DFT results

Task: estimate the DFT-r2SCAN result for Nb4W2Mo3 (P-3m1).
Answer: bulk modulus K 238 GPa